First-principles data

compound; case; theory; remark; electronic contribution to the reaction energy [eV]; free energy change of the reaction at 200 °C, 1 bar of each gas [eV]; free energy change of the reaction at 300 °C, 1 bar of each gas [eV]; free energy change of the reaction at 400 °C, 1 bar of each gas [eV]
reaction 1/2 [ScI3]2(g) + 7/2 Si2Cl6(g) → ScSi(s) + 3 SiCl4(g) + 3 SiCl3I(g); -; RPBE//rev-vdW-DF2; this method missed its lab check, putting depositions too far uphill; 1.16; -0.07; -0.29; -0.50
the reaction Ir(EtCp)(cod)(g) + 30 HCOOH(g) → Ir(s) + 45 CO(g) + 51/2 H2(g) + 15 H2O(g); cod: 1,5-cyclooctadiene; r2SCAN+rVV10//rev-vdW-DF2; this method missed its lab check, putting depositions too far uphill; 53.29; 8.40; 0.66; -7.09
reaction MoO2(acac)2(g) + 1/2 CH3OH(g) → Mo(s) + 13/2 CO(g) + 4 CH4(g); acac: acetylacetonate; r2SCAN+rVV10//rev-vdW-DF2; this method missed its lab check, putting depositions too far uphill; 7.55; 0.36; -0.99; -2.31
reaction Ti(N(CH3)2)3Cp(g) + 2/3 Si3H8(g) → TiSi2(s) + CpH(g) + 3 CH3NCH2(g) + 11/3 H2(g); -; r2SCAN+rVV10//rev-vdW-DF2; this method missed its lab check, putting depositions too far uphill; 4.41; 0.03; -0.76; -1.54
the reaction CoCp2(g) + 10/3 SiH2Cl2(g) → CoSi2(s) + 2/3 CpH(g) + 4/3 SiHCl3(g) + 10/3 C2H2(g) + H2(g) + 8/3 HCl(g); -; RPBE//rev-vdW-DF2; this method missed its lab check, putting depositions too far uphill; 6.54; 3.10; 2.45; 1.79
reaction of W(C₆H₆)₂ gas with 18 CH₃CH(CH₃)OH gas to form solid tungsten, 18 CH₃C(CH₃)O(g) and 12 CH₄(g); -; rev-vdW-DF2; this method missed its lab check, putting depositions too far uphill; -2.00; -12.99; -14.94; -16.87
the reaction Co(EtCp)2(g) + 14 HCOOH(g) → Co(s) + 28 CO(g) + 23 H2(g); -; rev-vdW-DF2; this method missed its lab check, putting depositions too far uphill; 34.96; 5.18; 0.22; -4.77
reaction Rh(acac)(cod)(g) + 19 H2O(g) → Rh(s) + 8 CO2(g) + 5 CO(g) + 57/2 H2(g); acac: acetylacetonate, cod: 1,5-cyclooctadiene; r2SCAN+rVV10//rev-vdW-DF2; this method missed its lab check, putting depositions too far uphill; 18.79; 0.97; -1.60; -4.25
reaction Ru(cymene)(chd)(g) + 5/2 (CH3)3CNH2(g) → Ru(s) + 47/4 C2H4(g) + 5/2 HCN(g); chd: 1,3-cyclohexadiene, cymene: p-cymene; rev-vdW-DF2; this method missed its lab check, putting depositions too far uphill; 13.32; 3.55; 1.75; -0.03
reaction Pt(acac)2(g) → Pt(s) + 3 C2H2(g) + 4 CO(g) + 4 H2(g); acac: acetylacetonate; rev-vdW-DF2; this method missed its lab check, putting depositions too far uphill; 12.26; 3.79; 2.31; 0.83
reaction Ti(N(CH3)2)4(g) + 1/3 Si3H8(g) → TiSi(s) + 4 CH3NCH2(g) + 10/3 H2(g); -; RPBE//rev-vdW-DF2; this method missed its lab check, putting depositions too far uphill; 3.99; -0.53; -1.32; -2.11
reaction Cu(hfac)2(g) + [AlI3]2(g) + 21/2 H2(g) → CuAl(s) + Al(hfac)I2(g) + CH3CCH(g) + C2H4(g) + 2 H2O(g) + 6 HF(g) + 4 HI(g); hfac: hexafluoroacetylacetonate; RPBE//rev-vdW-DF2; this method missed its lab check, putting depositions too far uphill; -2.71; -4.66; -5.26; -5.84
reaction 3 Cu(P(CH3)3)Cp(g) + 3/2 [Al(CH3)2Cl]2(g) → Cu3Al(s) + Al(CH3)2Cp(g) + AlCl3(g) + 2 CpH(g) + 3 P(CH3)3(g) + 2 C2H4(g) + H2(g); -; RPBE//rev-vdW-DF2; this method missed its lab check, putting depositions too far uphill; 2.07; -1.67; -2.35; -3.02
reaction ZrCp2Cl2(g) + 5 SiHCl3(g) + 5 H2(g) → ZrSi2(s) + 3 SiCl4(g) + 5 C2H4(g) + 5 HCl(g); -; r2SCAN+rVV10//rev-vdW-DF2; this method missed its lab check, putting depositions too far uphill; 5.75; 4.51; 4.14; 3.79
reaction 2/7 Mo5Si3(s) + Si2H6(g) → 10/7 MoSi2(s) + 3 H2(g); -; r2SCAN+rVV10//rev-vdW-DF2; not checked against measurements; -1.66; -2.59; -2.76; -2.93
reaction Ni(EtCp)2(g) + 3/2 AlI3(g) → NiAl(s) + 1/2 AlI(g) + 7 C2H2(g) + 4 HI(g); -; r2SCAN+rVV10//rev-vdW-DF2; this method missed its lab check, putting depositions too far uphill; 21.09; 13.29; 11.91; 10.51
reaction NiCp(NO)(g) + 5 NH3(g) → Ni(s) + 5 HCN(g) + 15/2 H2(g) + NO(g); -; RPBE//rev-vdW-DF2; this method missed its lab check, putting depositions too far uphill; 10.50; 3.85; 2.83; 1.80
reaction HfCp2Cl2(g) + 0.541 Si3H8(g) → HfSi(s) + 1.607 CpH(g) + 0.623 SiCl2(g) + 0.9836 C2H4(g) + 0.7541 HCl(g); -; optB88-vdW//rev-vdW-DF2; this method missed its lab check, putting depositions too far uphill; 3.47; 1.82; 1.47; 1.12
reaction 5 Ti(N(CH₃)₂)4(g) + 3 SiCl₄(g) → Ti₅Si₃(s) + 20 CH₃NCH₂(g) + 4 H₂(g) + 12 HCl(g); -; optB88-vdW//rev-vdW-DF2; this method missed its lab check, putting depositions too far uphill; 37.17; 14.51; 10.49; 6.44
the reaction Ru(tmm)(CO)3(g) + AlH(CH3)2(g) → RuAl(s) + 2 CH3CCH(g) + 3 CO(g) + 5/2 H2(g); tmm: trimethylenemethane; optB88-vdW//rev-vdW-DF2; this method missed its lab check, putting depositions too far uphill; 4.59; 0.51; -0.22; -0.95
reaction 2 Zr(N(CH₃)₂)4(g) + 3 Al(CH₃)₃(g) → Zr₂Al₃(s) + 8 CH₃NCH₂(g) + 4 H₂(g) + 9 CH₃(g); -; r2SCAN+rVV10//rev-vdW-DF2; this method missed its lab check, putting depositions too far uphill; 26.07; 13.72; 11.57; 9.43
reaction Cu(P(CH3)3)Cp(g) + Al(CH3)3(g) → Cu(s) + Al(CH3)2Cp(g) + P(CH3)3(g) + 1/2 C2H4(g) + 1/2 H2(g); -; r2SCAN+rVV10//rev-vdW-DF2; this method missed its lab check, putting depositions too far uphill; -0.06; -0.65; -0.75; -0.85
reaction 7 Al(CH3CH(CH2)CH3)3(g) + 2 Ni(acac)2(g) → Ni2Al3(s) + 4 Al(CH3CH(CH2)CH3)2(acac)(g) + 13 CH3C(CH2)CH3(g) + 13/2 H2(g); acac: acetylacetonate; optB88-vdW//rev-vdW-DF2; this method missed its lab check, putting depositions too far uphill; -2.83; -14.51; -16.57; -18.64
reaction 11/3 Al(CH3CH(CH2)CH3)3(g) + 1/2 [NiCl2]2(g) → NiAl3(s) + 2/3 AlCl3(g) + 11 CH3C(CH2)CH3(g) + 11/2 H2(g); -; RPBE//rev-vdW-DF2; this method missed its lab check, putting depositions too far uphill; 0.91; -9.57; -11.43; -13.28
reaction MoCl5(g) + 11/2 SiHCl3(g) + H2(g) → MoSi2(s) + 7/2 SiCl4(g) + 15/2 HCl(g); -; r2SCAN+rVV10//rev-vdW-DF2; this method missed its lab check, putting depositions too far uphill; 1.25; -0.59; -0.96; -1.32
reaction ZrI4(g) + 7/4 [AlI3]2(g) + 13/2 H2(g) → ZrAl3(s) + 1/2 AlI3(g) + 13 HI(g); -; RPBE//rev-vdW-DF2; this method missed its lab check, putting depositions too far uphill; 12.29; 8.87; 8.24; 7.63
the reaction Cu(hfac)2(g) + 2 Al(C2H5)3(g) → CuAl2(s) + 3/2 CF3CHCHC(CF3)O(g) + 6 C2H4(g) + 5/2 CO(g) + H2(g) + 3 HF(g); hfac: hexafluoroacetylacetonate; optB88-vdW//rev-vdW-DF2; this method missed its lab check, putting depositions too far uphill; 5.70; -2.89; -4.51; -6.10